DFT results

When cleavage fracture on a (111) plane decorated with Si_Rh substitutional defects in Rh (#225) (Si areal density 4.0 nm⁻², i.e. 1 per 4 in-plane primitive cells, uncharged cell, interlayer spacing 2.19 Å at the cut) is calculated with PBEsol on rescaled r²SCAN geometries (remark: not checked against measurements), the change in work of separation per Si solute atom vs. the undoped crystal, without surface relaxation is -0.42 eV, the maximum traction under rigid separation (estimated at the r2SCAN peak-traction opening) is 35.9 GPa and the estimated change in peak cohesive stress (σ_max − σ_max,pure)/σ_max,pure at the r2SCAN peak-traction opening is -5.2 %.